Calculated properties

HSE06 (partly with r2SCAN force constants) + T-matrix and Boltzmann transport predicts that Nb on Si's site in diamond cubic Si (space group Fd-3m) (charge -1, 2 unpaired electrons, no free-carrier scattering, 1e20 defects/cm³, 300 K, relaxation-time approximation) (remark: the same calculation in r2SCAN missed its lab check on dopants that give free carriers; leaves out scattering by the defect's spin or reorientation; from a small supercell, whose images affect the defect strongly) has a frequency at which the cumulative κL reaches 50% of its total of 1.4 THz and a cutoff phonon mean free path for 50% accumulation of κ_lat of 1200 nm. PBEsol (partly with r2SCAN force constants) + T-matrix and Boltzmann transport predicts that a Zn interstitial defect in BN (boron nitride) (space group F-43m) (q = +2, defect density 1×10²⁰ cm⁻³, RTA at 300 K, without phonon-carrier scattering) (remark: the same calculation in r2SCAN missed its lab check on dopants that give free carriers; the defect's scattering is probably a little low; from a small supercell, whose images affect the defect strongly) has a frequency at which the cumulative κL reaches 50% of its total of 9.6 THz and a cutoff phonon mean free path for 50% accumulation of κ_lat of 97 nm. r2SCAN + Boltzmann transport (3- and 4-phonon and isotope scattering) gives α-Al2O3 (space group R-3c) (300 K, relaxation-time approximation) a frequency at which the cumulative κL reaches 10% of its total of 1.6 THz, a frequency at which the cumulative κL reaches 50% of its total of 5.2 THz and a frequency at which the cumulative κL reaches 90% of its total of 13 THz. PBEsol (partly with r2SCAN force constants) + T-matrix and Boltzmann transport predicts that B on Ga's site in α-Ga2O3 (space group R-3c) (neutral, B relaxed off the site, 1e20 defects/cm³, 300 K, relaxation-time approximation) (remark: the same calculation in r2SCAN missed its lab check; the change in the bonds probably reaches beyond the atoms calculated) has a frequency at which the cumulative κL reaches 50% of its total of 2.3 THz and a cutoff phonon mean free path for 50% accumulation of κ_lat of 63 nm. HSE06 (partly with r2SCAN force constants) + T-matrix and Boltzmann transport predicts that a vacancy on O's site in cubic indium sesquioxide (1e20 neutral defects per cm³ at 300 K, in the relaxation time approximation) (remark: the same calculation in r2SCAN missed its lab check; a lower structure may have been missed; this charge state may not be the stable one) has a frequency at which the cumulative κL reaches 50% of its total of 1.2 THz and a cutoff phonon mean free path for 50% accumulation of κ_lat of 180 nm. HSE06 (partly with r2SCAN force constants) + T-matrix and Boltzmann transport gives C replacing In in InP (indium(III) phosphide) (q = +1, defect density 1×10²⁰ cm⁻³, RTA at 300 K, without phonon-carrier scattering) (remark: the same calculation in r2SCAN missed its lab check on dopants that give free carriers; the defect's scattering is probably a little low) a frequency at which the cumulative κL reaches 50% of its total of 1.2 THz and a cutoff phonon mean free path for 50% accumulation of κ_lat of 600 nm. PBEsol (partly with r2SCAN force constants) + T-matrix and Boltzmann transport predicts that F replacing O in baddeleyite-type hafnium dioxide (O site with CN = 3, q = +1, defect conc. 1E20/cm3, T = 300 K, relaxation-time approx., excl. free-carrier scattering) (remark: the same calculation in r2SCAN missed its lab check on dopants that give free carriers; the defect's scattering is probably a little low; the host's anharmonic force constants fit less well than usual) has a frequency at which the cumulative κL reaches 50% of its total of 2.2 THz and a cutoff phonon mean free path for 50% accumulation of κ_lat of 43 nm. PBEsol (partly with r2SCAN force constants) + T-matrix and Boltzmann transport gives Cu on Si's site in 4H-SiC (space group P63mc) (4H polytype, hexagonal (h) Si site, neutral, 3 unpaired electrons, 1e20 defects/cm³, 300 K, relaxation-time approximation) (remark: the same calculation in r2SCAN missed its lab check; leaves out scattering by the defect's spin or reorientation; from a small supercell, whose images affect the defect strongly) a frequency at which the cumulative κL reaches 50% of its total of 2.6 THz and a cutoff phonon mean free path for 50% accumulation of κ_lat of 1300 nm. PBEsol (partly with r2SCAN force constants) + T-matrix and Boltzmann transport predicts that N replacing P in B3 aluminium phosphide (1e20 neutral defects per cm³ at 300 K, in the relaxation time approximation) (remark: the same calculation in r2SCAN missed its lab check) has a frequency at which the cumulative κL reaches 50% of its total of 2.3 THz and a cutoff phonon mean free path for 50% accumulation of κ_lat of 400 nm. PBEsol (partly with r2SCAN force constants) + T-matrix and Boltzmann transport gives Nb replacing Mg in MgO (magnesia) (q = +3, defect density 1×10²⁰ cm⁻³, RTA at 300 K, without phonon-carrier scattering) (remark: the same calculation in r2SCAN missed its lab check on dopants that give free carriers; the defect's scattering is probably a little low) a frequency at which the cumulative κL reaches 50% of its total of 5.7 THz and a cutoff phonon mean free path for 50% accumulation of κ_lat of 26 nm. r2SCAN + T-matrix and Boltzmann transport gives Na replacing Ga in GaN (gallium(III) nitride) (q = -2, defect density 1×10²⁰ cm⁻³, RTA at 300 K, without phonon-carrier scattering) (remark: this method missed its lab check on dopants that give free carriers; the defect's scattering is probably a little low) a frequency at which the cumulative κL reaches 50% of its total of 2.4 THz and a cutoff phonon mean free path for 50% accumulation of κ_lat of 520 nm. PBEsol (partly with r2SCAN force constants) + T-matrix and Boltzmann transport gives a substitutional Pd atom in C (carbon) (space group Fd-3m) (q = +1, S = 1/2, n_def = 1 × 10²⁰ cm⁻³, T = 300 K, RTA solution, no scattering by free electrons or holes) (remark: the same calculation in r2SCAN missed its lab check on dopants that give free carriers; leaves out scattering by the defect's spin or reorientation; rough, as its spin state depends on the k-points) a frequency at which the cumulative κL reaches 50% of its total of 15 THz and a cutoff phonon mean free path for 50% accumulation of κ_lat of 86 nm. PBEsol (partly with r2SCAN force constants) + T-matrix and Boltzmann transport predicts that Bi replacing Ga in GaAs (gallium(III) arsenide) (1e20 neutral defects per cm³ at 300 K, in the relaxation time approximation) (remark: the same calculation in r2SCAN missed its lab check; from a small supercell, whose images affect the defect strongly) has a frequency at which the cumulative κL reaches 50% of its total of 2.0 THz and a cutoff phonon mean free path for 50% accumulation of κ_lat of 72 nm. PBEsol (partly with r2SCAN force constants) + T-matrix and Boltzmann transport predicts that a vacancy on N's site in AlN (aluminum nitride) (q = +1, defect density 1×10²⁰ cm⁻³, RTA at 300 K, without phonon-carrier scattering) (remark: the same calculation in r2SCAN missed its lab check on dopants that give free carriers; the defect's scattering is probably a little low; a lower structure may have been missed; this charge state may not be the stable one) has a frequency at which the cumulative κL reaches 50% of its total of 3.4 THz and a cutoff phonon mean free path for 50% accumulation of κ_lat of 520 nm. r2SCAN + T-matrix and Boltzmann transport gives Cl replacing As in InAs (indium(III) arsenide) (q = +2, defect density 1×10²⁰ cm⁻³, RTA at 300 K, without phonon-carrier scattering) (remark: this method missed its lab check on dopants that give free carriers; the defect's scattering is probably a little low; the host's gap nearly or wholly closes in this functional) a frequency at which the cumulative κL reaches 50% of its total of 0.81 THz and a cutoff phonon mean free path for 50% accumulation of κ_lat of 340 nm. r2SCAN + T-matrix and Boltzmann transport predicts that Sc replacing Ga in ZnInGaO4 (indium gallium zinc oxide) (space group R3m) (ordered structure, neutral defects at 1 × 10²⁰ cm⁻³, 300 K, RTA) (remark: this method missed its lab check; the real, disordered material conducts heat much less well) has a frequency at which the cumulative κL reaches 50% of its total of 1.7 THz and a cutoff phonon mean free path for 50% accumulation of κ_lat of 170 nm.